Calculated properties

SCAN run on Al3P2As (P-4m2), at 3 GPa finished: calculated minimum direct band gap = 1.681 eV
AM05 run on FeRuNbSc (F-43m, #216) finished: atomic volume = 14.8 Å³/atom
PBEsol+DMFT run on LaNiSi (Fdd2) finished: largest long-lived d-shell local moment in the paramagnetic state = 0.067 μB, max. d-shell μ_inst = 1.009 μB, quasi-particle mass in units of the bare band mass = 1.149
PET-MAD-S 1.6 (machine-learned potential) run on Ga3In2As4P (I-4m2, #119) finished: formation enthalpy = -0.40 eV/atom
r²SCAN run on LaAcRb2Se4 (P2/m, #10) (remark: without LO-TO splitting) finished: highest phonon wavenumber at q = 0 (without LO–TO splitting) = 154 cm^-1
GGA-PBEsol run on CuRhZrSc (F-43m, #216), at 6 GPa finished: lowest optical-branch frequency at the BZ center (negative for an imaginary mode) = 103.3 cm^-1
DFT-LDA run on Tl3TeCl (C2/m, #12) finished: lowest optical-branch frequency at the BZ center (negative for an imaginary mode) = 17.05 cm^-1
DFT-LDA run on Ca2SnF8 (C2/m), +0.75% shear strain between [010] and [001] finished: calculated minimum direct band gap = 4.662 eV
r²SCAN run on Ga2Al3O8 (C2/m), -1% biaxial strain in the (010) plane finished: maximum first-shell bond length around aluminum = 1.954 Å, perpendicular strain ε⊥ along the (010) normal = 0.651 %
GGA-PBEsol run on Sc4PAsSb2 (P2/m, #10) finished: bulk modulus = 84 GPa
HSE run on KLu2TaO6 (C2/m) finished: electron band mass = 1.32 m₀
r²SCAN+D3(BJ)-ATM run on SrBaO4 (Pmmn, #59), 2 + 2 superlattice finished: εs = 10.1